Simulation summary

With PBEsol ΔSCF on r²SCAN+rVV10 geometries, we obtain for an I atom (bonded to Ti, and to 3 Mo of the surface; one of 2 alike) of intact adsorbed TiI4 on uncovered (110) face of molybdenum (coverage 0.89 per nm²) (remark: its lab check passed, but had no case like this; partly dissociated, with a bond stretched by over 18%; at best metastable, as a reacted form is lower) an I 3d5/2 core-level binding energy (CLBE, Fermi-level reference, aligned to one measured peak) of 620.41 eV.
Calculations on the reaction Si-O + H2 → Si-H + H-O of one molecule with one Si-O bond in glassy MgSiO3 (at one 1.56 Å bond picked for a low transition state, with the attacked Si bonded to 4 O, and the leaving O to 1 Si and 1 Mg at an angle of 144° to the bond) with r²SCAN+rVV10 (remark: barely checked against measurements; a learned potential made the glass; probably about 0.2 eV too low, to judge by coupled cluster on molecules; the search is unsure in glasses with a metal; includes the molecule's move from another atom, where it may react more easily; the attacked bond doesn't fully break) yield an activation barrier ΔE‡ referenced to the molecule's most stable precursor state at the bond of 1.79 eV.